Calculated properties

Task: estimate the DFT (PBEsol) result for AlGaInP3 (Imm2, no. 44) (remark: without LO-TO splitting).
Answer: maximum zone-center phonon frequency (no LO-TO splitting) 426 cm^-1

As measured, W (Im-3m) has a bulk modulus of 323.2 GPa (bcc).
Q: What does PET-OMAD-S (machine-learned potential) give for W (Im-3m)?
A: The bulk modulus B is 295 GPa.

Experiment gives unstrained MoB (β, Cmcm) a resistivity of 25 μΩ cm (298 K). Experiment gives unstrained MoB (β, rhombic, Cmcm) a resistivity of 25 μΩ cm.
Q: What does DFT (r2SCAN) give for MoB (P-6m2, no. 187) (at the lattice parameters of MoC) (remark: doubtful)?
A: The phonon contribution to the basal-plane electrical resistivity at 300 K is 41.79 μΩ cm, the 300 K lattice-scattering resistivity along c is 26.46 μΩ cm, the λ is 1.864 and the 300 K electron mean free path is 1.611 nm.

Q: What does HSEsol give for O3-ScNaO2?
A: The theoretical band-gap energy is 5.77 eV.

Task: estimate the LDA (VWN) result for CsCl-type AgLa.
Answer: electronic density of states near the Fermi level (within about 0.2 eV) 1.090 states/eV per atom and mean Fermi velocity ⟨vF⟩ 4.466 10⁵ m/s

Task: estimate the hybrid DFT (HSE06) result for InScY2N4 (R-3m, no. 166).
Answer: theoretical band-gap energy 1.82 eV

Q: What does DFT (PBEsol) give for NiSb (P6_3/mmc, no. 194) (at the lattice parameters of NiAs)?
A: The directionally averaged resistivity–mean free path product is 9.582 10⁻¹⁶ Ω m², the resistivity–mean free path product in the basal plane is 9.213 10⁻¹⁶ Ω m² and the ρλ along the c-axis is 10.42 10⁻¹⁶ Ω m².

Task: estimate the WC result for white tin (Sn) (+0.8% biaxial strain parallel to (001)).
Answer: lowest zone-center optical phonon frequency (negative if imaginary) 38.49 cm^-1